* LaInOSe2 (space group Aem2), (110) facet, slab thickness = 10.6 Å: DFT-HSE06 E_surf 0.5 J/m^2
* Nb5V (space group C2/m), (010) facet, slab thickness = 13.6 Å: DFT-PBEsol E_surf 2.2 J/m^2
* IrNi5Zn6 (space group Cmmm), (010) facet, slab thickness = 18.3 Å: DFT-r2SCAN E_surf 1.8 J/m^2
* CaLa2ZrO6 (space group R-3), (10-10) surface, 5.2 Å film: MACE-MPA-0 (machine-learned potential) E_surf 1.0 J/m^2